Simulation summary

Crystal	Symmetry	Theory	Long-wavelength limit of the optical refractive index n∞	ε_inf	Refractive index n (λ = 589 nm)	Optical birefringence (λ → ∞)	Birefringence (λ = 589 nm)	Constringence
RbSnH3	Pnma	r²SCAN shifted to the HSE06 gap	1.98	3.91	2.12	0.082	0.146	8.4
orthorhombic SrCaSn2O6	Pmc2_1	r²SCAN shifted to the HSE06 gap	1.92	3.70	1.96	0.009	0.009	33